Calculated properties

compound; symmetry; system; functional; remark; energy of formation [eV]
Cd2 Cl6 Mg1; -; neutral vacancy on the Cl sublattice (next to 3 Cd) in a sheet, 27-atom cell, from the pure elements; DFT (PBEsol); -; 3.4
Ti1 W1; R3, rhombohedral; neutral O in an interstitial position, 32-atom cell, W-rich; DFT (PBEsol); -; -3.1
C3 Ta5 Ti1; R3, rhombohedral; neutral vacancy on the Ta sublattice (site 2 of 3), 36-atom cell, from the pure elements; DFT (PBEsol); -; 5.6
Rh2AgZn3; P4/mmm; neutral Rh vacancy, 24-atom cell, from the pure elements; DFT (PBEsol); -; 1.1
Au3 Cu1 In2 Sn3; P3m1, trigonal; neutral vacancy on the In sublattice (4-fold site), 36-atom cell, from the pure elements; DFT (PBEsol); -; 0.8
Mo6 Nb5 Ti1; Immm, orthorhombic; neutral vacancy on the Mo sublattice (next to 6 Nb and 2 Ti), 24-atom cell, from the pure elements; r2SCAN meta-GGA; -; 2.9
Ag1 Cu2 Pd3; P4/mmm, tetragonal; neutral vacancy on the Ag sublattice, 24-atom cell, from the pure elements; PET-OMat-S (machine-learned potential); -; 1.5
Ba2 C1 I2 N2; C2/m, monoclinic; neutral I-on-C antisite defect, 28-atom cell, from the pure elements; HSE06 hybrid DFT; doubtful: it includes the strain energy of another functional's geometry; 6.0
B2 Cr1 Ga1 O6; R-3, rhombohedral; neutral vacancy on the B sublattice, 40-atom cell, from the pure elements; HSE06 hybrid DFT; doubtful: it includes the strain energy of another functional's geometry; 9.8
In6 N1 P5; Pmm2, orthorhombic; neutral N self-interstitial, 24-atom cell, from the pure elements; DFT-LDA; doubtful: it includes the strain energy of another functional's geometry; 1.0
Hf1 N4 Ta1 Zr2; P3m1, trigonal; neutral vacancy on the Zr sublattice (site 1 of 2), 32-atom cell, from the pure elements; r2SCAN+SOC; doubtful: it includes the strain energy of another functional's geometry; 2.6
HfPt6Ag; P4/mmm; neutral Ag-on-Hf antisite, 32-atom cell, from the pure elements; r2SCAN+SOC; doubtful: it includes the strain energy of another functional's geometry; 4.9
Ga1 Mn2 Ta1; Fm-3m, cubic; neutral vacancy on the Mn sublattice, 32-atom cell, from the pure elements; DFT (PBEsol); -; 1.2
Cr1 Ni3 Te4; P-43m, cubic; neutral vacancy on the Cr sublattice, 32-atom cell, from the pure elements; r2SCAN meta-GGA; doubtful: it includes the strain energy of another functional's geometry; 0.5
Hf1 Mg1 Mn1 Se4; Imma, orthorhombic; neutral Hf-on-Mn antisite defect, 28-atom cell, from the pure elements; r2SCAN meta-GGA; doubtful: it includes the strain energy of another functional's geometry; -0.7
In3PSb2; P3m1; neutral In vacancy (site 5 of 6), 36-atom cell, from the pure elements; DFT (PBEsol); doubtful; 2.2